Crystal & Symmetry & Case & Method & Remark & Result \\
\hline
Sc$_4$CdPb & #187 & (11$\bar{2}$0)-oriented surface, film thickness 7.5 Å & DFT (PBEsol) & - & mean density of states in a window of roughly ±0.2 eV centred on E$_F$ 1.636 states/eV per atom \\
Bi2Te3-type In$_2$Te$_3$ & - & sheet, 3L & PBE+D3(BJ) & - & work function φ 5.22 eV \\
MoGeSi & #65 & (100)-oriented surface, film thickness 9.3 Å & DFT (PBEsol) & doubtful: it includes the strain energy of another functional's geometry & γ$_{surf}$ 2.13 J m-2 \\
ScAlO$_3$ & #148 & (11$\bar{2}$0)-oriented surface, film thickness 7.6 Å & MACE-MPA-0 (machine-learned potential) & - & γ$_{surf}$ 1.39 J m-2 \\